DFT results

crystal & case & functional & remark & result \\
\hline
amorphous Ga-Zn mixed oxide with a molar Ga-to-Zn ratio of 5:1 & O atom (bonded to 3 Ga; 2.41 Å from the defect) at an O vacancy holding one H (charge -1; as H on metal; the missing O was bonded to 3 Ga; nearest metals Ga at 1.6 Å, Ga at 1.8 Å, Ga at 2.1 Å, Ga at 3.4 Å and Ga at 3.4 Å) & r2SCAN & such values missed their lab check; a learned potential made the glass; metals trap two of the electrons, and in HSE06 such forms are almost never as stable as charge +1 & C_Q (e²qQ/h) of ¹⁷O 4.19 MHz; quadrupole asymmetry parameter η 0.63 \\
InGaZnO4 in the amorphous phase & O atom (bonded to 2 In and 1 Ga; 3.83 Å from the defect) at an O vacancy (charge +2; the missing O was bonded to 2 In and 1 Zn; nearest metals In at 1.9 Å, In at 2.3 Å, Zn at 2.4 Å, Ga at 3.4 Å and Ga at 3.5 Å) & LAK on r2SCAN geometries & such values missed their lab check; a learned potential made the glass; includes a lasting rearrangement of the glass & C_Q (e²qQ/h) of ¹⁷O 3.19 MHz \\
amorphous 2:1:1 indium-gallium-zinc oxide & O atom (bonded to 1 In, 1 Ga and 1 Zn; to 2 In and 1 Ga without the defect; 3.81 Å from the defect) at an O vacancy holding one H (charge -1; as H on metal; the missing O was bonded to 3 In and 1 Zn; nearest metals Zn at 1.8 Å, In at 2.2 Å, In at 2.7 Å, In at 2.8 Å and In at 3.4 Å) & LAK on r2SCAN geometries & such values missed their lab check; a learned potential made the glass; it may ionize in a larger cell; metals trap two of the electrons, and in HSE06 such forms are almost never as stable as charge +1; the sign means little, as η is near 1 & C_Q (e²qQ/h) of ¹⁷O 3.37 MHz \\
amorphous 1:1:2 indium-gallium-zinc oxide & O atom (bonded to 1 In, 1 Ga and 2 Zn; 2.64 Å from the defect) at interstitial H (charge -1; as H on metal; nearest metals Zn at 1.6 Å, Zn at 1.9 Å, Zn at 2.6 Å, Ga at 2.8 Å and Zn at 3.2 Å) & HSE06 on r2SCAN geometries & such values missed their lab check; a learned potential made the glass; usually not the lowest form at this charge & C_Q (e²qQ/h) of ¹⁷O 3.18 MHz \\
amorphous In-Ga-Zn oxide (In:Ga:Zn = 4:2:3) & O atom (bonded to 1 In and 3 Zn at 1.89 to 2.13 Å), defect-free, quenched sample 3 & HSE06 on r2SCAN geometries & such values missed their lab check; a learned potential made the glass & C_Q (e²qQ/h) of ¹⁷O -2.65 MHz \\
amorphous 2:2:1 indium-gallium-zinc oxide & O atom (bonded to 3 In and 1 Ga at 1.93 to 2.30 Å), pristine, quenched model 1 & LAK on r2SCAN geometries & such values missed their lab check; a learned potential made the glass & C_Q (e²qQ/h) of ¹⁷O -3.16 MHz \\
amorphous In-Ga mixed oxide with a molar In-to-Ga ratio of 3:1 & O atom (bonded to 4 In at 2.06 to 2.26 Å), pristine, quenched model 2 & LAK on r2SCAN geometries & such values missed their lab check; a learned potential made the glass & C_Q (e²qQ/h) of ¹⁷O -2.56 MHz \\